{"formula": "(010) Au2 O3 surface", "sg": "Fdd2", "case": "13.0 Å slab", "xc": "PBE", "E_vac − E_VBM [eV]": 6.55}
{"formula": "Bi2 S1 Se1 Te1", "sg": "R3m", "case": "2D sheet, 3-layer", "xc": "revPBE+D3(BJ)", "remark": "doubtful", "E_vac − E_VBM [eV]": 5.68}
{"formula": "(110) fergusonite YNbO4 surface", "case": "9.6 Å slab", "xc": "PBE", "E_vac − E_VBM [eV]": 5.43}
{"formula": "(11-20) α-GeTe surface", "sg": "R3m", "case": "8.3 Å slab", "xc": "PW91", "E_vac − E_VBM [eV]": 4.65}